compound, symmetry, functional, volume magnetization μ0M [T]
CsLiNbF6, "P312, No. 149", DFT (r2SCAN), 0.071